Calculated properties

Within DFT (r2SCAN), monoclinic Cd2MgO4Zn [Cm] is found to have a Cd–neighbour distance averaged over the 4 closest atoms of 2.193 Å. Within DFT (r2SCAN), Ba2Ca2ZnCdS6 [Amm2] is found to have a Cd–neighbour distance averaged over the 4 closest atoms of 2.519 Å.